* orthorhombic yttrium beryllium thorium oxide (Y$_2$BeThO$_6$) (space group Cmc2$_1$): DFT (r2SCAN) formation enthalpy -3.67 eV atom⁻¹
* trigonal Cs$_2$RbBe$_2$TaO$_6$ (space group P$\bar{3}$m1): hybrid DFT (HSE06) formation enthalpy -2.32 eV atom⁻¹